| crystal | symmetry | system | theory | remark | result | experimental value |
|---|---|---|---|---|---|---|
| LaCuW2O8 | P-1 | - | DD-r2SCANH with spin-orbit coupling | - | difference between the lowest direct and fundamental band gaps (E_dir − Eg) in DD-r2SCANH 0.04 eV | - |
| tetragonal gallium germanide (Ga8Ge) | I4/mmm | - | r2SCAN | - | crystallographic density Dx 6.45 g/cc; E_hull (compound itself excluded from the hull) 180 meV per atom; atomisation energy per atom 2.77 eV atom⁻¹; density of states at the Fermi level 0.32 per eV per atom | - |
| orthorhombic niobium palladium germanide (NbPdGe) | Pnma | (112) facet | r2SCAN+rVV10 | - | workfunction 4.8 eV | - |
| Co2Ir | Cmcm | (010) surface | r2SCAN+rVV10 | - | workfunction 5.0 eV | - |
| tetragonal intermetallic Dy2Cu2Sn | P4/mbm | (201) facet | r2SCAN | on (201), O next to Dy, H to Cu and Dy | energy barrier for H2O dissociation from the molecularly adsorbed state (r²SCAN) 0.30 eV; r2SCAN final-state (FS) energy of H2O split into neighbouring adsorbates -2.52 eV; transition-state energy ETS for dissociative adsorption of H2O (r²SCAN) -0.683 eV | - |
| tetragonal intermetallic W3Mo4 | I4/mmm | - | r2SCAN | - | crystallographic density Dx 14.07 g/cc; E_hull (compound itself excluded from the hull) 6 meV per atom; atomisation energy per atom 6.63 eV atom⁻¹; density of states at the Fermi level 0.52 per eV per atom | - |
| hexagonal scandium cobalt phosphide (Sc2Co12P7) | P-6 | (12-31) facet | r2SCAN | on the CoP2 side of (12−31), with the saddle 0.47 eV below the gas | activation barrier Ea for dissociative adsorption of NH3(g) calculated with the r2SCAN functional 0.00 eV | - |
| ThMoSi2 | Pnma | (210) surface | r2SCAN+rVV10 | - | surface energy σ 1.8 J m-2 | - |
| cubic strontium gold antimonide (Sr2AuSb) | Fm-3m | - | QSGW with the vertex | - | vertex-corrected QSGW band gap 1.05 eV; minimum vertical gap Eg,dir at the vertex-corrected QSGW level 1.18 eV | - |
| Hg3Cd8TaSe12 | P1 | - | r2SCAN+rVV10 | - | crystallographic density Dx 6.32 g/cc; E_hull (compound itself excluded from the hull) 149 meV per atom; atomisation energy per atom 2.73 eV atom⁻¹; density of states at the Fermi level 0.09 per eV per atom | - |
| NiAs-type iron monoantimonide | - | - | r2SCAN | - | crystallographic density Dx 7.99 g/cc; E_hull (compound itself excluded from the hull) 90 meV per atom; atomisation energy per atom 3.52 eV atom⁻¹; density of states at the Fermi level 0.51 per eV per atom | density = 8.05 g/cm³ (hexagonal, X-ray diffraction) |
| ThNi3B | Imma | - | r2SCAN+rVV10 | - | crystallographic density Dx 10.08 g/cc; E_hull (compound itself excluded from the hull) -9 meV per atom; atomisation energy per atom 5.97 eV atom⁻¹; density of states at the Fermi level 0.51 per eV per atom | - |